When NbAsP (space group P2/c) is calculated with PET-MAD-S 1.6 (machine-learned potential), the volume is 17 Å³/atom.
When MgGeIn₂O₅ (space group P3m1) is calculated with rev-vdW-DF2, the volume is 13 Å³/atom.